Simulation summary

- RbK2Cu3Bi2 [R-3m]: r2SCAN meta-GGA cell volume per atom 30.0 Å^3/atom
- gray arsenic, +3% strain applied along the [11-20] axis: HSE06+D3(BJ) (remark: doubtful: the k-mesh, or the interpolation on it, may be too coarse) mean density of states in a window of roughly ±0.2 eV centred on EF 0.042 states/eV per atom
- ordered TiS0.5Se1.5 [Pmm2], lattice parameters set to V2SSe3 values: rVV10 mean nearest-neighbour (NN) spacing 2.512 Å, avg. NN distance at the Ti site (6 neighbors) 2.524 Å
- Nb2Mo3 [R-3m]: DFT-LDA cell volume per atom 15.8 Å^3/atom
- Mg2Al3GaTe8 [C2]: PBEsol0 computed direct band gap 3.283 eV
- β-lead dioxide, ε_biax = +1% in the (001) plane: WC computed VBM–CBM gap 0.00 eV; vs lab value: unstrained PbO2 (β, P42/mnm): optical gap 1.7 eV
- C27H22N2O [P-1]: TASK conduction-band effective mass 3.20 mₑ
- ZrSiC2 [P3m1], +1.5% biaxial strain in the (0001) plane: revTPSS directional harmonic mean hole mass ⟨1/mh*⟩⁻¹ 0.388 mₑ
- BaMnOsO6 [P-31m]: DFT-LDA mean density of states in a window of roughly ±0.4 eV centred on EF 0.474 states/eV per atom, spin polarization around the Fermi energy 26.04 %, highest spin moment of any atom 2.110 μ_B
- Mn2Ga5 [P4/mbm], ε_biax = -1.5% in the (001) plane: DFT (PBEsol) (remark: doubtful) E_strained − E_unstrained 6.084 meV/atom
- HfPd2Se6 [C2/m]: r2SCAN+rVV10 (remark: doubtful: the gap is so narrow that the bands may be crossed or inverted) computed direct band gap 0.674 eV
- CaB2S4 [Cccm]: MACE-MPA-0 (machine-learned potential) lowest optical phonon frequency at Γ (imaginary shown as negative) 70.50 cm-1
- ilmenite-type magnesium metastannate [R-3]: DFT (PBEsol) second-order elastic constant C33 228.9 GPa, second-order elastic constant C44 72.22 GPa, Voigt-Reuss-Hill Poisson ratio ν_VRH 0.280, isotropic aggregate VP 6.782 km/s, S-wave velocity of the polycrystalline material 3.751 km/s, Debye temperature (elastic) 553.8 K
- ZrSnSi2O8 [I-4], (001)-plane biaxial strain: +3%, cell clamped out of plane: rigid-ion Morse (force field) E_strained − E_unstrained 34.83 meV/atom, avg. in-plane stress (+ = tension) 17.23 GPa
- MnVSe3 [P21/m], ε_biax = +1.5% in the (001) plane: PBEsol+DMFT long-time d-shell moment in the paramagnet (maximum over sites) 3.810 μ_B, maximum instantaneous local moment of a d shell 3.944 μ_B
- Pd4Cu3Ge [I4/mmm], ε_biax = +1.2% in the (001) plane: MACE-MPA-0 (machine-learned potential) E_strained − E_unstrained 0.517 meV/atom, avg. in-plane stress (+ = tension) 0.615 GPa
- Ca3Cu7MgZn [R-3m], R-3m ordering, 100% unlike pairs: r2SCAN meta-GGA density ρ 5.381 g/cc, mean nearest-neighbour (NN) spacing 2.676 Å, cell parameter a 5.268 Å, unit-cell parameter c 50.44 Å
- Ge2H2Cl4 [P21/c], lattice parameters set to Si2H2Cl4 values: DFT-LDA computed direct band gap 3.519 eV
- Ga4AlBN6 [R3]: DFT (PBEsol) low-frequency dielectric constant 10.3
- PbBi2O6 [P-31m], at 7.5 GPa: MACE-MPA-0 (machine-learned potential) cell volume per atom 15.1 Å^3/atom
- MnTaSe3 [P21/m], pressure: 4 GPa: r2SCAN+rVV10 (remark: doubtful: this method may have relaxed the cell to another structure than the given one) mean density of states in a window of roughly ±0.2 eV centred on EF 0.491 states/eV per atom, highest spin moment of any atom 4.055 μ_B
- RhCo2Ni2Al5 [P4/mmm]: HISS lowest optical phonon frequency at Γ (imaginary shown as negative) 98.73 cm-1
- Ti4MoIr3 [I4/mmm], on the lattice of Hf4MoIr3: PET-OMat-S (machine-learned potential) second-order elastic constant C44 50.24 GPa, Voigt-Reuss-Hill Poisson ratio ν_VRH 0.305, isotropic aggregate VP 4.201 km/s, S-wave velocity of the polycrystalline material 2.224 km/s, Debye temperature (elastic) 284.6 K
- Ni8B3C [P422]: SevenNet-l3i5 (machine-learned potential) cell volume per atom 8.7 Å^3/atom